compound  functional  energy relative to the initial configuration [eV]
Si: silicon with 1 F and 2 Si added, structure a4a90f  Ours   (PBEsol)  0.79